Computed values

The band of the bend of OH bonded to Ru (mixed with the torsion of OH bonded to Si; one mode per cell) at the reacting site after the step O-Ru(C5H5)(CO)2* + H2O → O-Ru(OH)(CO)2* + CpH (earlier: RuCpEt(CO)2 binds at O-H and loses Et as C2H6) on α-cristobalite SiO2(101) surface with 4.9 single silanol groups per nm² (1.6 nm² per periodic cell) was studied in r2SCAN+rVV10 (remark: not checked against measurements; the product may have lower forms), where its IR band intensity per simulation cell (electric field along the surface normal) equals 8.0 km/mol.